Simulation summary

- CaMg2Sb2O8 (P-3): MACE-MPA-0 (machine-learned potential) lowest Γ-point phonon frequency excluding acoustic modes (imaginary reported as negative) 51.13 cm-1
- vacancy-ordered double perovskite Cs2ZrBr6 (Fm-3m): r2SCAN+D3(BJ) lowest Γ-point phonon frequency excluding acoustic modes (imaginary reported as negative) 34.28 cm-1, average ε∞ 3.348, mean long-wavelength refractive index 1.830, birefringence Δn (ne − no) 0.000
- Nb5Fe (Cmmm), on the lattice of V5Fe: DFT-r2SCAN lowest Γ-point phonon frequency excluding acoustic modes (imaginary reported as negative) 217.6 cm-1
- Ca2AlTaO6 (Fm-3m): AM05 lowest Γ-point phonon frequency excluding acoustic modes (imaginary reported as negative) -192.7 cm-1
- K2CaH3F (Immm, no. 71), -1% equibiaxial strain in (001): PBEsol+D4 lowest Γ-point phonon frequency excluding acoustic modes (imaginary reported as negative) 68.17 cm-1
- Cs2SeI4 (I4/mmm, no. 139): CHGNet 0.3.0+D3(BJ) (machine-learned potential) lowest Γ-point phonon frequency excluding acoustic modes (imaginary reported as negative) -29.36 cm-1
- In4AlN4As (Imm2, no. 44): SevenNet-l3i5 (machine-learned potential) lowest Γ-point phonon frequency excluding acoustic modes (imaginary reported as negative) 60.07 cm-1
- Sc2SbBi (P63/mmc), at 4 GPa: DFT-HSE06 lowest Γ-point phonon frequency excluding acoustic modes (imaginary reported as negative) 62.97 cm-1
- Si4C3Ge (Pmm2, no. 25), under 3 GPa pressure: SevenNet-0 (machine-learned potential) lowest Γ-point phonon frequency excluding acoustic modes (imaginary reported as negative) 110.7 cm-1
- FePd3 (I4/mmm, no. 139): SevenNet-l3i5 (machine-learned potential) lowest Γ-point phonon frequency excluding acoustic modes (imaginary reported as negative) 118.9 cm-1
- Li2AlF6 (P-3m1, no. 164): DFT-HSE06 lowest Γ-point phonon frequency excluding acoustic modes (imaginary reported as negative) 35.84 cm-1
- PbCd5Se6 (C2/m, no. 12): DFT-r2SCAN lowest Γ-point phonon frequency excluding acoustic modes (imaginary reported as negative) 55.18 cm-1